Calculations on a sheet of MoSe2 (two layers, parallel, Se over a hollow) with DFT (LDA) yield a bilayer binding energy of 0.218 J m-2. With PBEsol+D3(BJ), we obtain for I6MgSn2 (#162) a hole eff. mass (directional harmonic avg.) of 0.401 m_0. Calculations on GeMoSi (#65) with DFT-PBEsol yield a heat of formation of -0.4 eV per atom. Calculations on Pb2SSe2Sn2Te (#123) (m/n superlattice, m = 3, n = 3) with PET-OMat-S (machine-learned potential) yield an atomic volume of 30 Å^3/atom. With DFT (r2SCAN), we obtain for AuMg2Ni (#123) a N(E) within ~0.4 eV of EF of 0.455 states/eV per atom. Calculations on an atomically thin sheet of PTe2Ti2 (parallel-stacked bilayer, Te on top of P) with DFT (LDA) yield a N(E) within ~0.2 eV of EF of 0.471 states/eV per atom. Calculations on a sheet of CdBr2 (two layers, parallel, Br over a deeper Br) with PBE+D3(BJ) yield an ionization energy of 7.2 eV. Calculations on a sheet of Tl2O with DFT-PBEsol yield a computed Eg (direct) of 0.761 eV. Calculations on marcasite-type FeSe2 with DFT-PBEsol yield a highest phonon frequency at q = 0 for the cell used in the calculation of 327.1 cm-1. With DFT (r2SCAN), we obtain for Pd4SnPbGe2 (Pm) (1 + 1 superlattice) a D_calc of 10.19 g cm⁻³, a mean NN distance of 2.589 Å, a lattice parameter a of 6.330 Å, a b of 3.604 Å, a cell parameter along the c axis of 6.405 Å and a β (conventional cell) of 90.07 deg. Calculations on In3PSb2 (#156) with hybrid DFT (HSE06) yield a computed band gap Eg of 0.0 eV. Calculations on Al2GaInN4 (#156) (m/n superlattice, m = 2, n = 2) with PET-OMAD-S+D3(BJ) (machine-learned potential) yield an atomic volume of 12 Å^3/atom. Calculations on BiSbSe3 (#9) with DFT-PBE yield a hole eff. mass (directional harmonic avg.) of 0.682 m_0. Calculations on HfSe2Te2Ti (#156) with DFT (LDA) (remark: doubtful: it includes the strain energy of another functional's geometry) yield a heat of formation of -1.0 eV per atom. With revPBE, we obtain for TaInSeS (Pmm2) (1 + 1 superlattice) an atomic volume of 24 Å^3/atom. Calculations on 4H-SeZn with GLLB-SC yield a hole eff. mass (directional harmonic avg.) of 0.297 m_0. In experiments on SeZn (zincblende, F-43m), the hole mass is 0.6 m_e (300 K).